Calculated properties

formula  space group  case  functional  incompressibility [GPa]
Al1 Cu8  I4/mmm  -  DFT (r2SCAN)  157
Br6 Pd1 Sr1  R-3  -  hybrid DFT (HSE06)  20
Ag2 Al1 Ga4 In1 La2  Pmm2  -  hybrid DFT (HSE06)  75
Ba3NbFe2S9  P-3m1  -  PET-OMat-S (machine-learned potential)  60
Ba1 O3 Sb1  Pm-3m  under 2 GPa  vdW-DF2  120
Fe4 Mg1 Ti3  R-3m  -  EAM (force field)  139
Re3Si  Fm-3m  -  SevenNet-l3i5 (machine-learned potential)  270
HfTaNbN3  P3m1  -  PET-OMat-S (machine-learned potential)  289
Mo1 Rb4 S4  P-43m  -  SevenNet-l3i5 (machine-learned potential)  8
In2 P1 Sb1  P3m1  -  PET-MAD-S 1.6 (machine-learned potential)  52
Ta1 W7  P4/mmm  -  GFN1-xTB (tight binding)  323
Ag2 Sn2 Sr1  Pmmn  -  DFT (PBEsol)  61